Calculated properties

LDA gives Cd₅Pb₃S₂Se₂Te₄ [Fmmm, no. 69] (remark: doubtful: it includes the strain energy of another functional's geometry) an energy of mixing from Pb4SSeTe2 and Cd4SSeTe2 in the Pmmm structure of 40.71 meV/atom.